With DFT-r2SCAN, we obtain for Sc₂MgZrSb₄ (I4/mmm) a magnetic moment of 0.0 μB/atom. Calculations on Hf₂MoPd (Fm-3m) with r2SCAN+rVV10 yield a magnetic moment of 0.0 μB/atom. With DFT-r2SCAN, we obtain for GdNpO4 (P4/mmm) (remark: the magnetic order is undecided) a magnetic moment of 1.5 μB/atom. Calculations on Y2Pd6H (Fm-3m) with DFT-r2SCAN yield a magnetic moment of 0.0 μB/atom. With DFT-r2SCAN, we obtain for SrSnSe₂ (Pmn2₁) a magnetic moment of 0.0 μB/atom. With DFT-r2SCAN, we obtain for CsTaO₃ (caesium tantalate) (Pbcm) a magnetic moment of 0.0 μB/atom. With r2SCAN+rVV10, we obtain for Sr₂ThC₆ (P-1) a magnetic moment of 0.0 μB/atom. With DFT-r2SCAN, we obtain for NaBiF₄ (sodium bismuth fluoride) (P4/mmm) a magnetic moment of 0.0 μB/atom. With r2SCAN+rVV10, we obtain for CsRu2P2 (P4/mmm) a magnetic moment of 0.0 μB/atom. With HSE06+D3, we obtain for CdGa2Se2S2 (P21) a magnetic moment of 0.0 μB/atom. Calculations on K₂Li₃YO₄ (P-1) with r2SCAN+rVV10 yield a magnetic moment of 0.0 μB/atom. With DFT-r2SCAN, we obtain for CsCl-type PrMg (remark: 4f moments left out) a magnetic moment of 0.0 μB/atom.